Simulation summary

Bi2Te2Se (No. 11) by r2SCAN+rVV10 -> electron occupation of the 6s subshell per bismuth atom 2.0, band center ε_6s − E_VBM of occupied Bi states -10.69 eV, electron occupation of the 6p subshell per bismuth atom 2.5, electron occupation of the 5s subshell per tellurium atom 1.9, band center ε_5s − E_VBM of occupied Te states -10.53 eV, electron occupation of the 5p subshell per tellurium atom 4.4
C4H6ClN3O5 (No. 29) by r2SCAN+rVV10 -> electron occupation of the 2p subshell per nitrogen atom 3.9, band center ε_2p − E_VBM of occupied N states -6.03 eV, electron occupation of the 3p subshell per chlorine atom 1.4, band center ε_3p − E_VBM of occupied Cl states -7.58 eV
HfZrPd4Al2 (P-6m2) by r2SCAN -> electron occupation of the 5d subshell per hafnium atom 2.7, centroid of the occupied Hf 5d PDOS (EF = 0) -2.61 eV, electron occupation of the 4d subshell per zirconium atom 2.8, centroid of the occupied Zr 4d PDOS (EF = 0) -2.38 eV, electron occupation of the 4d subshell per palladium atom 9.2, centroid of the occupied Pd 4d PDOS (EF = 0) -3.86 eV
AgTeI3 (No. 1) by r2SCAN+rVV10 -> electron occupation of the 5p subshell per iodine atom 5.2, band center ε_5p − E_VBM of occupied I states -2.15 eV
ordered NiSn0.5Ge0.5 (No. 57) by r2SCAN -> electron occupation of the 3d subshell per nickel atom 8.9, centroid of the occupied Ni 3d PDOS (EF = 0) -2.28 eV, electron occupation of the 5s subshell per tin atom 1.5, centroid of the occupied Sn 5s PDOS (EF = 0) -7.55 eV, electron occupation of the 5p subshell per tin atom 2.7, centroid of the occupied Sn 5p PDOS (EF = 0) -3.69 eV
Cs2AgMnCl5 (No. 36) by r2SCAN+U+rVV10 -> electron occupation of the 3p subshell per chlorine atom 5.7, band center ε_3p − E_VBM of occupied Cl states -1.98 eV
MnGaB (No. 65) by r2SCAN -> electron occupation of the 2p subshell per boron atom 2.7, centroid of the occupied B 2p PDOS (EF = 0) -5.61 eV
La2MgIr4Ga3 (P-4m2) by r2SCAN -> electron occupation of the 5d subshell per lanthanum atom 2.0, centroid of the occupied La 5d PDOS (EF = 0) -2.91 eV, electron occupation of the 4f subshell per lanthanum atom 0.2, centroid of the occupied La 4f PDOS (EF = 0) -1.97 eV, electron occupation of the 5d subshell per iridium atom 8.2, centroid of the occupied Ir 5d PDOS (EF = 0) -2.46 eV
Mn2FeSnN (No. 123) by r2SCAN -> electron occupation of the 5p subshell per tin atom 3.3, centroid of the occupied Sn 5p PDOS (EF = 0) -3.79 eV, electron occupation of the 2p subshell per nitrogen atom 4.4, centroid of the occupied N 2p PDOS (EF = 0) -6.05 eV
Au7Sn3 (No. 12) by r2SCAN -> electron occupation of the 5d subshell per gold atom 9.7, centroid of the occupied Au 5d PDOS (EF = 0) -4.57 eV, electron occupation of the 5s subshell per tin atom 1.7, centroid of the occupied Sn 5s PDOS (EF = 0) -7.08 eV, electron occupation of the 5p subshell per tin atom 2.6, centroid of the occupied Sn 5p PDOS (EF = 0) -3.91 eV
CsKHI3 (Cmcm) by r2SCAN+rVV10 -> electron occupation of the 5p subshell per cesium atom 6.0, band center ε_5p − E_VBM of occupied Cs states -7.28 eV, electron occupation of the 3p subshell per potassium atom 6.0, band center ε_3p − E_VBM of occupied K states -12.56 eV, electron occupation of the 1s subshell per hydrogen atom 0.7, band center ε_1s − E_VBM of occupied H states -4.68 eV
Y2IrSn2 (C2/m) by r2SCAN -> electron occupation of the 5p subshell per tin atom 2.9, centroid of the occupied Sn 5p PDOS (EF = 0) -2.83 eV